First-principles data

## β-Ga$_2$O$_3$ (#12), defect pair of gallium-site calcium and gallium-site beryllium (CaGa–BeGa), lowest formation energy configuration for each q
HSE results
remark: the supercell may bias an open shell's anisotropy; not checked against measurements
ΔE^f (q = -1, E$_F$ = E$_v$, hydrostatic, ΔV/V$_0$ = -1.5%): 78 meV
ΔE^f (q = -1, E$_F$ = E$_v$, hydrostatic, ΔV/V$_0$ = +1.5%): -84 meV
formation enthalpy change of the defect in charge state -1 with -2% equibiaxial strain in the (001) plane, Fermi energy at the valence-band edge: 167 meV
formation enthalpy change of the defect in charge state -1 with +2% equibiaxial strain in the (001) plane, Fermi energy at the valence-band edge: -306 meV
change in defect formation energy at -1% strain under uniaxial stress along [100], charge state -1, Fermi level at the VBM: 36 meV
change in defect formation energy at +1% strain under uniaxial stress along [100], charge state -1, Fermi level at the VBM: -38 meV

## Si, defect pair of interstitial manganese and a substitutional gold dopant (Mn$_{i}$–Au$_{Si}$), lowest formation energy configuration for each q
HSE results
ΔE^f (q = +1, E$_F$ = E$_v$, hydrostatic, ΔV/V$_0$ = -1.5%): 114 meV
ΔE^f (q = +1, E$_F$ = E$_v$, hydrostatic, ΔV/V$_0$ = +1.5%): -112 meV
ΔE$_f$ at -2% biaxial strain in the (001) plane, lowest-energy defect orientation, q = +1, E$_F$ = E$_{VBM}$: 200 meV
ΔE$_f$ at +2% biaxial strain in the (001) plane, lowest-energy defect orientation, q = +1, E$_F$ = E$_{VBM}$: -67 meV
formation enthalpy change of the defect in charge state +1 with uniaxial loading along [110] to -1% strain, preferred orientation, Fermi energy at the valence-band edge: 81 meV
formation enthalpy change of the defect in charge state +1 with uniaxial loading along [110] to +1% strain, preferred orientation, Fermi energy at the valence-band edge: -47 meV